Computed values

1. Au3AgBi2In2 [Fmmm]: HSE06 calculated band gap 0.00 eV
2. lithium metasilicate [Cmc21]: PBEsol+D3(BJ) calculated band gap 5.19 eV
3. Ba3Mg4Zn2Sb6 [P31m]: M06-SX calculated band gap 1.13 eV
4. TiNbMo2O6 [R3], at 2.5 GPa: r2SCAN calculated band gap 0.00 eV
5. Cs2SbF6 [Fm-3m]: r²SCAN+rVV10 (remark: doubtful: a missing or small moment may come from starting with too little spin, or none) calculated band gap 0.00 eV
6. ZnScAlSe2Te2 [C2]: HSE06 calculated band gap 1.58 eV
7. Hf2ZrS4Te2 [P-3m1]: HSE06 calculated band gap 0.00 eV
8. Cd2SO4 [P2/c]: rev-vdW-DF2 calculated band gap 1.58 eV